Calculated properties

- AgCs2F6Rb (No. 225): r2SCAN shifted to the HSE06 gap refractive index at long wavelengths 1.62, electronic permittivity 2.62, refractive index at 589 nm 1.67, Abbe number 12, onset of direct absorption at 1 per μm 3.11 eV, theoretical onset above band gap 0.00 eV
- Ac4O7Pd (No. 12): r2SCAN shifted to the HSE06 gap refractive index at long wavelengths 2.12, electronic permittivity 4.51, refractive index at 589 nm 2.21, birefringence at long wavelengths 0.178, birefringence at 589 nm 0.267, onset of direct absorption at 1 per μm 2.29 eV
- Cl6MgSrTl2 (No. 148): r2SCAN+rVV10 shifted to the HSE06 gap refractive index at long wavelengths 1.84, electronic permittivity 3.40, refractive index at 589 nm 1.88, birefringence at long wavelengths 0.019, birefringence at 589 nm 0.020, Abbe number 30
- AcAsCaTe (No. 160): r2SCAN+rVV10 shifted to the HSE06 gap refractive index at long wavelengths 2.81, electronic permittivity 7.91, refractive index at 589 nm 3.62, birefringence at long wavelengths 0.041, birefringence at 589 nm 0.036, onset of direct absorption at 1 per μm 2.01 eV
- LiPuBr4 (P2/m): r2SCAN+rVV10 shifted to the HSE06 gap refractive index at long wavelengths 1.81, electronic permittivity 3.28, refractive index at 589 nm 1.84, birefringence at long wavelengths 0.075, birefringence at 589 nm 0.083, Abbe number 38
- GdErCl6 (C2): r2SCAN+rVV10 shifted to the HSE06 gap refractive index at long wavelengths 1.70, electronic permittivity 2.90, refractive index at 589 nm 1.72, birefringence at long wavelengths 0.030, birefringence at 589 nm 0.032, Abbe number 46
- Mg3P3Y (No. 194): r2SCAN shifted to the HSE06 gap refractive index at long wavelengths 2.80, electronic permittivity 7.81, refractive index at 589 nm 3.20, birefringence at long wavelengths 0.017, birefringence at 589 nm 0.027, onset of direct absorption at 1 per μm 2.46 eV
- C11H20AuClN2 (No. 15): r2SCAN+rVV10 shifted to the HSE06 gap refractive index at long wavelengths 1.68, electronic permittivity 2.83, refractive index at 589 nm 1.71, birefringence at long wavelengths 0.165, birefringence at 589 nm 0.181, Abbe number 37
- Cs2KAsCl6 (Fm-3m): r2SCAN+rVV10 shifted to the HSE06 gap refractive index at long wavelengths 1.83, electronic permittivity 3.35, refractive index at 589 nm 1.88, Abbe number 21, onset of direct absorption at 1 per μm 4.32 eV, theoretical onset above band gap 0.00 eV
- Bi2MgO6Pb (No. 146): r2SCAN shifted to the HSE06 gap refractive index at long wavelengths 2.29, electronic permittivity 5.26, refractive index at 589 nm 2.40, birefringence at long wavelengths 0.064, birefringence at 589 nm 0.084, Abbe number 16
- F8IRb (No. 129): r2SCAN shifted to the HSE06 gap refractive index at long wavelengths 1.51, electronic permittivity 2.28, refractive index at 589 nm 1.52, birefringence at long wavelengths 0.039, birefringence at 589 nm 0.042, Abbe number 48
- CeClF4Li (No. 12): r2SCAN shifted to the HSE06 gap refractive index at long wavelengths 1.74, electronic permittivity 3.02, refractive index at 589 nm 1.86, birefringence at long wavelengths 0.285, birefringence at 589 nm 0.447, onset of direct absorption at 1 per μm 2.70 eV
- F2OSn2 (No. 12): r2SCAN+rVV10 shifted to the HSE06 gap refractive index at long wavelengths 2.12, electronic permittivity 4.48, refractive index at 589 nm 2.24, birefringence at long wavelengths 0.187, birefringence at 589 nm 0.260, Abbe number 11
- Cd3In2S6 (R3): r2SCAN+rVV10 shifted to the HSE06 gap refractive index at long wavelengths 2.31, electronic permittivity 5.32, refractive index at 589 nm 2.48, birefringence at long wavelengths 0.020, birefringence at 589 nm 0.043, onset of direct absorption at 1 per μm 2.34 eV
- BiGe2LiO6 (No. 15): r2SCAN shifted to the HSE06 gap refractive index at long wavelengths 1.91, electronic permittivity 3.65, refractive index at 589 nm 1.96, birefringence at long wavelengths 0.048, birefringence at 589 nm 0.048, Abbe number 26
- Mg30CoNbO32 (P4/mmm): r2SCAN+U shifted to the HSE06 gap refractive index at long wavelengths 1.75, electronic permittivity 3.07, refractive index at 589 nm 1.72, birefringence at long wavelengths 0.022, birefringence at 589 nm 0.055, onset of direct absorption at 1 per μm 1.80 eV